Computed values

At the r2SCAN+rVV10 level, polar orthorhombic (Pca21) HfO2 with Sc on 3.12% of the cation sites and F on 1.56% of the anion sites (stress-free, one quasi-random Hf31ScO63F cell, uniform polarization reversal with the polar and spacer layers swapping roles) (remark: not checked against measurements) shows an E_reversed − E_initial (dopants fixed in place) of 16.3 meV per formula unit and a half the switched polarization along c of 52.8 μC cm⁻². At the r2SCAN+rVV10 level, Ce-substituted polar orthorhombic HfO2 (12.5% of cation sites) with plane-by-plane dopant filling of adjacent cation planes normal to the Pca2_1 c axis (polar–spacer layer exchange pathway, uniform ferroelectric switching in a Hf28Ce4O64 supercell at zero stress) (remark: not checked against measurements) shows an E_reversed − E_initial (dopants fixed in place) of 0.0 meV per formula unit and a half the switched polarization along c of 48.6 μC cm⁻². At the r2SCAN+rVV10 level, polar orthorhombic (Pca21) HfO2 with Gd on 6.25% of the cation sites, Ti on 3.12% of the cation sites and compensating vacancies on 1.56% of the O sites (stress-free, one quasi-random Hf29Gd2TiO63 cell, uniform polarization reversal with the polar and spacer layers swapping roles) (remark: not checked against measurements) shows an E_reversed − E_initial (dopants fixed in place) of 6.8 meV per formula unit and a half the switched polarization along c of 49.4 μC cm⁻². According to r2SCAN+rVV10, Hf0.5Zr0.5O2:Te (Pca2₁, Te on 3.12% of cation sites) (σ = 0, one Zr16Hf15TeO64 SQS supercell, coherent polarization reversal with polar/spacer layer exchange) (remark: not checked against measurements) has an E_reversed − E_initial (dopants fixed in place) of 0.2 meV per formula unit and a half the switched polarization along c of 51.9 μC cm⁻². At the DFT (r2SCAN) level, Sb-substituted polar orthorhombic ZrO2 with Sb on 12.5% of cation sites and 3.12% of the O sites vacant to compensate it (stress-free, single Zr28Sb4O62 special quasirandom structure, collective polarization reversal through the nonpolar tetragonal intermediate) (remark: not checked against measurements) shows an E_reversed − E_initial (dopants fixed in place) of 25.3 meV per formula unit and a half the switched polarization along c of 33.6 μC cm⁻². At the DFT (PBEsol) level, polar o-phase HfO2 with Zr replacing 50% of the cations plane by plane, in adjacent cation planes normal to its a axis (polar–spacer layer exchange pathway, uniform ferroelectric switching in a Hf16Zr16O64 supercell at zero stress) (remark: not checked against measurements) shows an E_reversed − E_initial (dopants fixed in place) of 0.0 meV per formula unit and a half the switched polarization along c of 54.6 μC cm⁻². According to r2SCAN+rVV10, Mg-substituted polar orthorhombic ZrO2 with Mg on 9.38% of cation sites and 4.69% of the O sites vacant to compensate it (stress-free, single Zr29Mg3O61 special quasirandom structure, collective polarization reversal through the nonpolar tetragonal intermediate) (remark: not checked against measurements; a more distorted form of the stress-free polar phase is lower) has an E_reversed − E_initial (dopants fixed in place) of 13.8 meV per formula unit and a half the switched polarization along c of 39.3 μC cm⁻². At the DFT (PBEsol) level, aluminum- and scandium-doped Pca2_1 Hf0.5Zr0.5O2 with the two dopants on 6.25% and 6.25% of the cation sites respectively and 3.12% of the O sites vacant for charge compensation (stress-free, single Hf14Zr14Al2Sc2O62 special quasirandom structure, collective polarization reversal through the nonpolar tetragonal intermediate) (remark: not checked against measurements; a more distorted form of the stress-free polar phase is lower) shows an E_reversed − E_initial (dopants fixed in place) of 41.4 meV per formula unit and a half the switched polarization along c of 44.5 μC cm⁻². At the DFT-LDA level, Mn-substituted polar orthorhombic ZrO2 with Mn on 9.38% of cation sites and 4.69% of the O sites vacant to compensate it (stress-free, single Zr29Mn3O61 special quasirandom structure, collective polarization reversal through the nonpolar tetragonal intermediate) (remark: not checked against measurements; a more distorted form of the stress-free polar phase is lower; an electronic state is unsure; the tetragonal structure is no minimum here, so the path may pass by others) shows an E_reversed − E_initial (dopants fixed in place) of 8.1 meV per formula unit and a half the switched polarization along c of 41.0 μC cm⁻². According to r2SCAN+rVV10, Sn-doped polar orthorhombic (Pca2_1) HfO2 with Sn on 6.25% of the cation sites and uncompensated vacancies on 3.12% of the O sites (σ = 0, one Hf30Sn2O62 SQS supercell, coherent polarization reversal with polar/spacer layer exchange) (remark: not checked against measurements) has an E_reversed − E_initial (dopants fixed in place) of 43.0 meV per formula unit and a half the switched polarization along c of 49.0 μC cm⁻². According to DFT (PBEsol), ZrO2:(Lu,Ta) in the polar Pca2₁ phase, on 12.5% and 12.5% of cation sites respectively (σ = 0, one Zr24Lu4Ta4O64 SQS supercell, coherent polarization reversal with polar/spacer layer exchange) (remark: not checked against measurements) has an E_reversed − E_initial (dopants fixed in place) of -4.2 meV per formula unit and a half the switched polarization along c of 54.1 μC cm⁻². At the DFT-LDA level, polar orthorhombic (Pca21) HfO2 with Sc on 6.25% of the cation sites and compensating vacancies on 1.56% of the O sites ((001) film at -3% biaxial strain, one quasi-random Hf30Sc2O63 cell, uniform polarization reversal through the tetragonal structure) (remark: not checked against measurements) shows an E_reversed − E_initial (dopants fixed in place) of 6.4 meV per formula unit and a half the switched polarization along c of 60.5 μC cm⁻². According to DFT-LDA, polar orthorhombic (Pca21) HfO2 with Nb on 3.12% of the cation sites and N on 1.56% of the anion sites (stress-free, one quasi-random Hf31NbO63N cell, uniform polarization reversal with the polar and spacer layers swapping roles) (remark: not checked against measurements) has an E_reversed − E_initial (dopants fixed in place) of 2.1 meV per formula unit and a half the switched polarization along c of 57.5 μC cm⁻². According to DFT-LDA, Al-doped polar orthorhombic HfO2 (Pca2₁) with Al on 12.5% of cation sites, compensating vacancies on 3.12% of O sites, and the dopants filling adjacent cation planes normal to b in turn (polar–spacer layer exchange pathway, uniform ferroelectric switching in a Hf28Al4O62 supercell at zero stress) (remark: not checked against measurements; includes an atom's hop to another site) has an E_reversed − E_initial (dopants fixed in place) of -0.1 meV per formula unit and a half the switched polarization along c of 55.2 μC cm⁻². At the DFT (r2SCAN) level, polar orthorhombic (Pca21) ZrO2 with Ge on 6.25% of the cation sites (stress-free, one quasi-random Zr30Ge2O64 cell, uniform polarization reversal with the polar and spacer layers swapping roles) (remark: not checked against measurements) shows an E_reversed − E_initial (dopants fixed in place) of 0.0 meV per formula unit and a half the switched polarization along c of 40.3 μC cm⁻². At the DFT (r2SCAN) level, HfO2:Si (Pca2₁, Si on 6.25% of cation sites) (film orientation (001), biaxial strain -1%, one Hf30Si2O64 SQS, switching path: uniform, polar ↔ spacer layer swap) (remark: not checked against measurements) shows an E_reversed − E_initial (dopants fixed in place) of -0.6 meV per formula unit and a half the switched polarization along c of 42.3 μC cm⁻². According to DFT-LDA, Ca-substituted polar orthorhombic HfO2 with Ca on 6.25% of cation sites and 3.12% of the O sites vacant to compensate it (σ = 0, one Hf30Ca2O62 SQS supercell, coherent polarization reversal with polar/spacer layer exchange) (remark: not checked against measurements) has an E_reversed − E_initial (dopants fixed in place) of 48.1 meV per formula unit and a half the switched polarization along c of 49.3 μC cm⁻². At the DFT-LDA level, Hf0.5Zr0.5O2:(Ga,Ta) in the polar Pca2₁ phase, on 3.12% and 3.12% of cation sites respectively (σ = 0, one Hf15Zr15GaTaO64 SQS supercell, coherent polarization reversal with polar/spacer layer exchange) (remark: not checked against measurements) shows an E_reversed − E_initial (dopants fixed in place) of -1.0 meV per formula unit and a half the switched polarization along c of 55.0 μC cm⁻². According to DFT (PBEsol), Sr-substituted polar orthorhombic ZrO2 with Sr on 3.12% of cation sites and 1.56% of the O sites vacant to compensate it (biaxially strained (+2%) (001) film, single Zr31SrO63 SQS, coherent polarization reversal through the tetragonal structure) (remark: not checked against measurements; the tetragonal structure is no minimum here, so the path may pass by others) has an E_reversed − E_initial (dopants fixed in place) of 16.6 meV per formula unit and a half the switched polarization along c of 41.8 μC cm⁻². At the DFT-LDA level, Ba-substituted polar orthorhombic HfO2 with Ba on 3.12% of cation sites and 1.56% of the O sites vacant to compensate it (biaxially strained (+2%) (001) film, single Hf31BaO63 SQS, coherent polarization reversal through the tetragonal structure) (remark: not checked against measurements; the tetragonal structure is no minimum here, so the path may pass by others) shows an E_reversed − E_initial (dopants fixed in place) of 39.6 meV per formula unit and a half the switched polarization along c of 45.7 μC cm⁻². According to DFT-LDA, Hf0.5Zr0.5O2:(Gd,Ta) in the polar Pca2₁ phase, on 12.5% and 12.5% of cation sites respectively (σ = 0, one Hf12Zr12Gd4Ta4O64 SQS supercell, coherent polarization reversal with polar/spacer layer exchange) (remark: not checked against measurements) has an E_reversed − E_initial (dopants fixed in place) of -9.3 meV per formula unit and a half the switched polarization along c of 55.4 μC cm⁻². At the DFT (PBEsol) level, wurtzite AlN with 16.7% Sb on the cation sublattice (unstressed, one Al40Sb8N48 SQS, uniform polarity inversion across the flat-layer hexagonal state) (remark: not checked against measurements) shows an E_reversed − E_initial (dopants fixed in place) of -4.8 meV per formula unit. According to DFT (r2SCAN), HfO2:(Gd,Ta) in the polar Pca2₁ phase, on 3.12% and 3.12% of cation sites respectively (σ = 0, one Hf30GdTaO64 SQS supercell, coherent polarization reversal with polar/spacer layer exchange) (remark: not checked against measurements) has an E_reversed − E_initial (dopants fixed in place) of 0.4 meV per formula unit and a half the switched polarization along c of 51.7 μC cm⁻². At the DFT (r2SCAN) level, Ce-substituted polar orthorhombic HfO2 (6.25% of cation sites) with plane-by-plane dopant filling of adjacent cation planes normal to the Pca2_1 c axis (polar–spacer layer exchange pathway, uniform ferroelectric switching in a Hf30Ce2O64 supercell at zero stress) (remark: not checked against measurements) shows an E_reversed − E_initial (dopants fixed in place) of -0.9 meV per formula unit and a half the switched polarization along c of 49.5 μC cm⁻².